Calculated properties

formula  symmetry  system  method  result
Mo-Ni compound MoNi4  I4/m  (110) biaxial strain, ε = -1%  mBEEF  DOS within ~0.2 eV of E_F 0.955 states/eV per atom
Ti-Ru-Al compound TiRu2Al5  Pmmm  -  PBEsol  DOS within ~0.2 eV of E_F 0.342 states/eV per atom; G_H 66.69 GPa; Young's modulus (Voigt–Reuss–Hill average) 175.5 GPa; VRH Poisson's ratio 0.316; longitudinal sound velocity v_l (polycrystalline) 6.640 km s⁻¹; polycrystalline transverse sound velocity 3.444 km s⁻¹